Crystal  Symmetry  System  Method  N(E) within ~0.2 eV of E_F [states/eV per atom]
Y5Te (yttrium telluride)  -  (110)-oriented film, film thickness ~13 Å  DFT-LDA  1.414
intermetallic Pt3Ag  No. 166  (11-20) facet, 8.3-Å-thick slab  hybrid DFT (HSE06)  0.610